{"compound": "TiMoS₃Te", "space_group": "P3m1, #156", "system": "iron substituting for titanium (Fe_Ti), substitution level 1/4", "method": "MACE-MPA-0 (machine-learned potential)", "remark": "doubtful: it includes the strain energy of another functional's geometry", "substitution energy [eV]": 1.9}
{"compound": "Na₂TaO₃", "space_group": "C2/m, #12", "system": "calcium substituting for sodium (Ca_Na) (site 2 of 3), substitution level 1/12", "method": "PET-OMat-S (machine-learned potential)", "substitution energy [eV]": -0.4}
{"compound": "MgSiO₃", "space_group": "Imm2, #44", "system": "germanium substituting for silicon (Ge_Si) (site 1 of 2), substitution level 1/6", "method": "PBE", "substitution energy [eV]": 3.1}
{"compound": "CaNiZnP₂", "space_group": "I4̄m2, #119", "system": "iron substituting for nickel (Fe_Ni), substitution level 1/5", "method": "PET-OMat-S (machine-learned potential)", "substitution energy [eV]": 0.5}
{"compound": "Hf₂S", "space_group": "P6₃/mmc, #194", "system": "phosphorus substituting for sulfur (P_S), substitution level 1/8", "method": "SevenNet-l3i5 (machine-learned potential)", "substitution energy [eV]": 0.9}
{"compound": "MoRu2Al", "space_group": "Fm-3m", "system": "Ga substituting for Al, 1 in 8", "method": "MACE-MPA-0 (machine-learned potential)", "substitution energy [eV]": 0.8}
{"compound": "Cd₂MnS₃", "space_group": "P3m1, #156", "system": "selenium substituting for sulfur (Se_S) (next to 3 Cd and 1 Mn), substitution level 1/12", "method": "PBE", "remark": "not the ground state", "substitution energy [eV]": 0.2}
{"compound": "BaCd₂P₂", "space_group": "P3̄m1, #164", "system": "sulfur substituting for phosphorus (S_P), substitution level 1/12", "method": "r2SCAN+rVV10", "substitution energy [eV]": -0.5}
{"compound": "MgZn2O3", "space_group": "P3m1", "system": "Au substituting for Mg, under +0.75% of biaxial strain in the (0001) plane ({111} on the underlying cubic axes), 1 in 4", "method": "WC", "remark": "doubtful: it includes the strain energy of another functional's geometry", "substitution energy [eV]": 7.1}
{"compound": "Pb₂ZrTiO₆", "space_group": "Pmm2, #25", "system": "thallium substituting for lead (Tl_Pb), substitution level 1/8", "method": "MACE-MPA-0 (machine-learned potential)", "remark": "doubtful: it relaxed to a cell whose proportions differ from the given one's by over 8%", "substitution energy [eV]": 1.1}
{"compound": "HfSiC₂", "space_group": "P1, #1", "system": "boron substituting for carbon (B_C) (site 6 of 8), substitution level 1/16", "method": "LDA", "remark": "doubtful: it includes the strain energy of another functional's geometry", "substitution energy [eV]": 1.3}
{"compound": "InAlPAs", "space_group": "P3m1, #156", "system": "silicon substituting for aluminum (Si_Al) (site 1 of 3), substitution level 1/9", "method": "PET-OMAD-S+D3(BJ) (machine-learned potential)", "substitution energy [eV]": 0.9}